| crystal | space group | case | method | remark | result |
|---|---|---|---|---|---|
| ordered Ta0.75Nb0.25P | C2, monoclinic | - | DFT (PBE) | - | volume 15.9 Å³ per atom |
| NbSSe | P-3m1, trigonal | - | DFT-LDA | doubtful: it includes the strain energy of another functional's geometry | formation energy -1.06 eV per atom |
| Sb2STe2 | R3m | - | PBE+D3(BJ) | - | computed smallest direct gap 0.426 eV |
| ordered Bi2Se1.5S1.5 | P2/m, monoclinic | - | SevenNet-l3i5+D3(BJ) (machine-learned potential) | - | shear modulus (Hill average) 15.39 GPa; Young's modulus (Hill average) 39.37 GPa; highest zone-centre vibration of the computed cell 230.6 cm⁻¹; energy of mixing from Bi2Se3 and Bi2S3 in the R-3m structure 6.642 meV/atom |
| CoSO | P3m1, trigonal | ultrathin sheet, 1-layer slab | DFT-LDA | - | density of states within about 0.2 eV of the Fermi level 1.314 states/eV per atom; largest spin moment on one atom 0.000 μB |
| Mg2SnZn3S3Se3 | P31m | (10-10) surface, 6.0 Å film | DFT (PBE) | - | ionization potential 4.97 eV |
| ordered In0.6Ga0.4P0.6As0.4 | Imm2, orthorhombic | neutral v_{In} (site 2 of 3), 30-site supercell, all Δμ = 0 relative to the elemental phases | DFT-LDA | - | formation energy 3.51 eV |
| (001) MoCr2Si6 surface | C222, orthorhombic | 6.4 Å slab | vdW-DF-cx | doubtful | work function 4.49 eV |
| YbBiSb | Amm2, orthorhombic | Pb_{Sb} (next to 4 Bi, 2 Sb and 6 Yb), substituted fraction x = 1/12 | DFT (PBE) | - | lattice constant a 4.533 Å; lattice constant b 4.580 Å; lattice constant c 16.76 Å; mean distance from the doped site to its 12 nearest neighbours 3.503 Å; change in volume per atom 0.456 % |
| CoNiCu4 | R-3m, rhombohedral | neutral Ni_{Co}, 24-atom supercell | DFT (PBE) | - | mean outward shift of the defect site's first shell of neighbours -0.009 Å; largest shift of a host atom 0.009 Å |
| NiTiCl6 | R3, rhombohedral | - | MACE-MPA-0+D3(BJ) (machine-learned potential) | - | elastic constant C44 3.10 GPa; Poisson's ratio (Hill average) 0.268 |
| nickel trialuminide (NiAl3) | C2/m, monoclinic | - | DFT (PBEsol) | - | shortest distance between two atoms 2.546 Å |
| ZrTi2N2O | I4mm | (110) surface, 6.6 Å film | DFT (PBE) | doubtful: it includes the strain energy of another functional's geometry | surface energy 1.06 J/m² |
| ordered Sn0.75Si0.125Ge0.125O2 | Immm, orthorhombic | - | DFT (PBEsol) | - | bulk modulus 205 GPa |
| wurtzite InN | P63mc | C substituting for N, 1 in 18 | PBEsol+D3 | doubtful: it includes the strain energy of another functional's geometry | substitution energy 3.65 eV |
| RbInTe2 | - | (101) slab, ~8 Å thick, outermost Rb replaced by Cs | rVV10 | - | ionization potential 4.47 eV |
| ordered In0.5Sc0.5N | P3m1, trigonal | neutral v_{N} (next to 1 In and 3 Sc), -1% biaxial (0001) strain, 36-atom supercell, elemental reference states | revPBE | doubtful: it includes the strain energy of another functional's geometry | formation energy 3.10 eV |
| Be4CuAl | Cm, monoclinic | neutral Cu_{Be} (12-fold site), -4.5% biaxial (110) strain, 36-atom supercell, elemental reference states | PW91 | doubtful: it includes the strain energy of another functional's geometry | formation energy -0.13 eV |
| InGa2P3 | P3m1 | neutral P vacancy (next to 1 Ga and 3 In), 24-atom cell | DFT (PBEsol) | doubtful: the moment doesn't fit the electron count, so bands are partly filled on this k-mesh | net spin moment of the cell 0.776 μB; largest spin moment on one atom 0.085 μB |
| zuktamrurite (iron diphosphide) | - | (010)-oriented surface, 16.9 Å slab | HSEsol | doubtful | ionization potential 5.89 eV |
| AgBiPCl | R3m, rhombohedral | ultrathin sheet, 3 monolayers | r2SCAN+D3(BJ) | doubtful | work function 3.50 eV |
| NbMoS4 | P-3m1, trigonal | As_{S} (site 4 of 4), As doping level: 12.5% | DFT-LDA | doubtful | density of states within about 0.4 eV of the Fermi level 0.579 states/eV per atom |
| Pt2SSe2Te | P3m1 | P substituting for S, 1 in 4 | PBE+D3(BJ) | - | density of states within about 0.4 eV of the Fermi level 0.283 states/eV per atom |
| dipotassium manganese tetrafluoride (K2MnF4) | I4/mmm, tetragonal | (001)-oriented surface, 13.1 Å slab | DFT-LDA | - | ionization potential 2.37 eV |